Calculated properties

Cd4Bi (P-3m1, No. 164) by PET-OMat-S (machine-learned potential) => lowest q = 0 optical phonon frequency ν_opt (minus sign if imaginary) 18.13 1/cm
MgCaS2 (R-3m, No. 166) by MACE-MPA-0 (machine-learned potential) => V/N 20.5 A^3/atom
Hf2Nb3V3S12 (P1) by HSE06 hybrid DFT => formation enthalpy -1.18 eV atom⁻¹
Mo3SSe4Te (Cm, No. 8), -2.4% biaxial strain in the (100) plane by rVV10 (remark: without LO-TO splitting) => highest phonon wavenumber at q = 0 (without LO–TO splitting) 378 1/cm
MgIn2GeN4 (I-42m), -1% biaxial strain in the (100) plane by r2SCAN meta-GGA => E_strained − E_unstrained 1.657 meV per atom, mean in-plane stress (negative in compression) -1.976 GPa
CdMg4STe4 (Imm2, No. 44) by r2SCAN+rVV10 => V/N 31.3 A^3/atom
Ge3Sn11 (R3m, No. 160) by DFT (PBEsol) => V/N 32.2 A^3/atom
K2NaI2Br (Immm, No. 71) by DFT (PBEsol) (remark: without LO-TO splitting) => highest phonon wavenumber at q = 0 (without LO–TO splitting) 140 1/cm